crystal; case; method; remark; result
uncovered, distorted (100) face of TaN in its cubic phase; "N atom (bonded to 2 C and Zr, and to Ta of the surface; N-C 1.47 to 1.48 Å, N-Zr 2.18 Å, N-surface Ta 2.34 Å) of intact adsorbed Zr(NEtMe)4, adsorbed at a surface density of 0.65 × 10¹⁴ per cm²"; r2SCAN on r2SCAN+rVV10 geometries; "the thin slab distorts; the surface is metastable, as it has a lower form"; ground-state Bader charge of N -1.29 e
pristine Cu(111); "N atom (in C4H12N2Ti; bonded to 2 C and Ti; one of 2 alike) of the adsorbed product of the step Ti(NMe2)3* → Ti(NMe2)2* + NMe2* (earlier: Ti(NMe2)4 dissociates at its bond to NMe2), adsorbed at a surface density of 1.14 × 10¹⁴ per cm²"; r2SCAN on r2SCAN+rVV10 geometries; "the product may have lower forms; the hole is probably overscreened in this small cell"; "net Bader charge of the core-ionized nitrogen atom, core-hole charge included -1.19 e; adsorbate's uptake of Bader electrons in response to core ionisation (overstates the charge transfer) 0.81"
Cl-terminated Si0.5Ge0.5(100)-(2×1) (one Cl per dimer atom); "N atom (in H8NSi3; bonded to 3 Si) of reacted trisilylamine (split into ClH8NSi3 (with Cl from the slab, with no bond to the surface) and H (on Ge)), adsorbed at a surface density of 0.82 × 10¹⁴ per cm²"; r2SCAN on r2SCAN+rVV10 geometries; "one random arrangement of the alloy; other products may be lower"; "ground-state Bader charge of N -2.31 e; net Bader charge of the core-ionized nitrogen atom, core-hole charge included -1.73 e; adsorbate's uptake of Bader electrons in response to core ionisation (overstates the charge transfer) 0.10"
surface-fluorinated (-111)-oriented monoclinic HfO2 (fluorine areal density 18.3 nm⁻²); "N atom (bonded to 2 H and N, and to Hf of the surface; donating an H bond to F; one of 2 alike) of intact adsorbed N2H4, adsorbed at a surface density of 0.76 × 10¹⁴ per cm²"; r2SCAN on r2SCAN+rVV10 geometries; "the surface is metastable, as it has a lower form; a bond of the surface opens"; "ground-state Bader charge of N -0.89 e; net Bader charge of the core-ionized nitrogen atom, core-hole charge included -0.96 e; adsorbate's uptake of Bader electrons in response to core ionisation (overstates the charge transfer) 0.23"
bare Ir(111); "N atom (in C2H5N; bonded to 2 C, and to 2 Ir of the surface) of the adsorbed product of the step NMe2* → MeN=CH2* + H* (earlier: NMe2 is adsorbed alone), coverage 0.98 per nm²"; r2SCAN on r2SCAN+rVV10 geometries; the product may have lower forms; "ground-state Bader charge of N -1.02 e; net Bader charge of the core-ionized nitrogen atom, core-hole charge included -1.09 e; adsorbate's uptake of Bader electrons in response to core ionisation (overstates the charge transfer) 0.83"
OH-terminated amorphous InGaZnO4 (6.9 OH nm⁻²); "N atom (in C8H18N2W; bonded to C and W, and to Ga of the surface) of the adsorbed product of the step O-H* + O-W(NtBu)2(NMe2)* → (O)2W(NtBu)2* + HNMe2 (earlier: W(NtBu)2(NMe2)2 binds at O-H and loses NMe2 as HNMe2), adsorbed at a surface density of 0.86 × 10¹⁴ per cm²"; r2SCAN on r2SCAN+rVV10 geometries; "one small patch, and a learned potential made the glass; the surface is metastable, as it has a lower form; the product may have lower forms"; "ground-state Bader charge of N -1.35 e; net Bader charge of the core-ionized nitrogen atom, core-hole charge included -1.21 e; adsorbate's uptake of Bader electrons in response to core ionisation (overstates the charge transfer) 0.40"
Ru(0001) with 1 ML of H in fcc sites; "N atom (bonded to 2 H and C, and to Ru of the surface; donating an H bond to O) of intact adsorbed (3-aminopropyl)triethoxysilane, adsorbed at a surface density of 0.63 × 10¹⁴ per cm²"; r2SCAN on r2SCAN+rVV10 geometries; at best metastable, as a reacted form is lower; "ground-state Bader charge of N -1.18 e; net Bader charge of the core-ionized nitrogen atom, core-hole charge included -1.25 e; adsorbate's uptake of Bader electrons in response to core ionisation (overstates the charge transfer) 0.37"
bare W(110); "N atom (in C8H24N4Ta; bonded to 2 C and Ta) of the adsorbed product of the step Ta(NMe2)5 → Ta(NMe2)4* + NMe2*, coverage 0.88 per nm²"; r2SCAN on r2SCAN+rVV10 geometries; "the product may have lower forms; the hole is probably overscreened in this small cell; a charge-transfer final state, so the main line may lie higher"; "net Bader charge of the core-ionized nitrogen atom, core-hole charge included -1.18 e; adsorbate's uptake of Bader electrons in response to core ionisation (overstates the charge transfer) 0.89"